Calculated properties

PBEsol predicts that LaYO2 (Pnma) has a formation energy of -2.89 eV/atom.

r2SCAN+rVV10 predicts that scandium mononitride (No. 194) (spin-restricted) has a formation energy of -2.17 eV/atom. Measurements on ScN (Fm-3m) find a formation enthalpy of -284.5 kJ/mol (single crystal, 298 K).

r2SCAN+rVV10 gives Ba₆Bi₃O₂ (No. 139) a formation energy of -1.77 eV/atom.

r2SCAN predicts that delafossite copper tantalum nitride (No. 166) has a formation energy of -0.70 eV/atom.

r2SCAN gives Ta₃₅MoN₁₈ (No. 8) a formation energy of -1.01 eV/atom.

r2SCAN gives Ag₂HfO₃ (No. 157) a formation energy of -1.92 eV/atom.

r2SCAN predicts that PaGa₃ (No. 194) has a formation energy of -0.39 eV/atom.

r2SCAN gives PdPtSe₂ (No. 84) a formation energy of -0.39 eV/atom.

LDA gives Rh₅Cd₂SiB₂ (No. 127) a formation energy of -0.48 eV/atom.

r2SCAN gives trizirconium tetranitride (No. 176) a formation energy of -1.68 eV/atom.

r2SCAN+rVV10 predicts that Cs₂Co₃Ga₁₃ (No. 51) has a formation energy of -0.16 eV/atom.

r2SCAN predicts that LuYAl2O6 (Pmn21) has a formation energy of -3.62 eV/atom.

r2SCAN predicts that PtCu₂Be₈Zn (No. 160) has a formation energy of -0.28 eV/atom.

PBEsol predicts that Sc₂SiTe (No. 166) has a formation energy of -0.98 eV/atom.

r2SCAN predicts that Mg₁₁BeB₁₈O₃₉ (No. 156) has a formation energy of -2.76 eV/atom.

r2SCAN gives Ag3PO4 (P-43n) a formation energy of -1.19 eV/atom. Measurements on Ag3PO4 (P-43n) find a formation enthalpy of -1005 kJ/mol (298 K).

r2SCAN+rVV10 predicts that CoSiN₂ (No. 33) has a formation energy of -0.76 eV/atom.

r2SCAN gives Hg₂TiTeS (No. 164) a formation energy of -0.66 eV/atom.

r2SCAN predicts that Co₄Ni₅Ge (No. 65) has a formation energy of -0.07 eV/atom.

r2SCAN gives La₂Gd₄O₉ (No. 12) a formation energy of -3.68 eV/atom.

r2SCAN+D4 predicts that AgPt4Te4 (P-3m1) has a formation energy of -0.27 eV/atom.

revTPSS gives YAu2Ga (Cmcm) a formation energy of -0.73 eV/atom.

r2SCAN+rVV10 gives NbSbS₂ (No. 166) a formation energy of -0.87 eV/atom.

r2SCAN gives HfTi₅C₄N₂ (No. 156) a formation energy of -1.32 eV/atom.